First-principles data

crystal, symmetry, theory, result
trigonal RbPbCrF₆, P3, r2SCAN + spin-orbit coupling, magnetic anisotropy constant 0.046 MJ/m³; magnetic anisotropy energy 0.040 meV per magnetic atom; spin magnetisation 0.25 T
tetragonal Ti₂AgAl, P4/mmm, DFT (r2SCAN), interband ε2 (3 eV) 12; interband ε2 (5 eV) 7.8
K2Ge3As3, Pnnm, r2SCAN+rVV10, electron density of states mass 2.5 m_e; effective density of conduction states at 300 K 1e+20 per cm³; distance to the next conduction band 0.00 eV; hole mass 3.4 m_e; hole density of states mass 5.3 m_e; effective density of valence states at 300 K 3e+20 per cm³
monoclinic Rb₃AsO₃S, P2₁/m, r2SCAN shifted to the HSE06 gap, refractive index at 589 nm (along b) 1.71; refractive index at 589 nm (at 48° from c) 1.71; refractive index at 589 nm (at 37° from a) 1.81
rhombohedral Mg₂GaSbO₆, R3, DFT (r2SCAN), energy of formation -2.3 eV per atom
tetragonal LaFeAl₅, P4/mmm, DFT (r2SCAN), states at the Fermi level per eV per atom of its element (La 5d) 0.33; states at the Fermi level per eV per atom of its element (La 4f) 0.059; states at the Fermi level per eV per atom of its element (Fe 3d) 0.53; states at the Fermi level per eV per atom of its element (Al 3p) 0.15
tetragonal Zr₂TiPt₉, P4/mmm, DFT (r2SCAN), interband ε2 (0.5 eV) 16; interband ε2 (0.75 eV) 13; interband ε2 (1 eV) 20; interband ε2 (1.25 eV) 29; interband ε2 (1.5 eV) 30; interband ε2 (2 eV) 37
Cs2S, P63/mmc, r2SCAN+rVV10 shifted to the HSE06 gap, refractive index at 589 nm (across c) 2.14; refractive index at 589 nm (along c) 2.05
La3Ir2Ga3, Cmcm, DFT (r2SCAN), states at Fermi level with spin-orbit coupling 0.72 per eV per atom
cubic LaPd₃Rh₄O₁₂, Im3̄, DFT (r2SCAN), plasma frequency 1.08 eV; rms Fermi velocity 1.02 ×10⁵ m/s; resistivity times mean free path 47.7 ×10⁻¹⁶ Ω m²; spin polarisation of current -20 %
cubic CaIr₄Sb₁₂, Im3̄, DFT (r2SCAN), volume 24 Å³ per atom
Rb4KTl3Br8, R-3m, r2SCAN+rVV10, energy above hull 18 meV/atom; cohesive energy 3.03 eV/atom; density 4.47 g/cm³; formation energy with spin-orbit coupling -1.546 eV/atom
triclinic C₁₃H₁₆N₄O₄S, P1̄, r2SCAN+rVV10, "electrons per atom (filled shells, C 2p) 2.7; band centre from the valence band top (filled shells, C 2p) -5.32 eV; electrons per atom (filled shells, H 1s) 0.6; band centre from the valence band top (filled shells, H 1s) -6.15 eV; electrons per atom (filled shells, O 2p) 4.6; band centre from the valence band top (filled shells, O 2p) -4.02 eV"
monoclinic V₂Pd₆Au, C2/m, DFT (r2SCAN), elastic constant (C11) 263 GPa; elastic constant (C12) 142 GPa; elastic constant (C13) 116 GPa; elastic constant (C22) 220 GPa; elastic constant (C23) 152 GPa; elastic constant (C33) 254 GPa
orthorhombic HfZr₅In₆, Immm, DFT (r2SCAN), states at Fermi level with spin-orbit coupling 0.60 per eV per atom
Tl2HgI2F2, C2/m, r2SCAN+rVV10, hole mass (along [10−1]) 0.85 m_e; hole mass (along b) 0.97 m_e; hole mass (at 21° from the normal to the ab plane) 2.5 m_e